DFT results

4H-silicon carbide, H in an interstitial position neighboring a Si-on-C antisite defect, 4H polytype, charge 0, spin 1/2, on the hexagonal site of C, about Cs symmetry, nucleus: Si with 4 C at 1.87 to 1.89 Å, 6.48 Å from the atom with the most spin; hybrid DFT (HSE06) (remark: this charge is never the stable one; the isotropic part lacks core polarization); eigenvalue of A(²⁹Si) closest to zero -17.6 MHz; intermediate-magnitude principal value of the ²⁹Si hyperfine tensor -17.9 MHz; silicon-29 hyperfine interaction along the principal axis of strongest coupling -22.2 MHz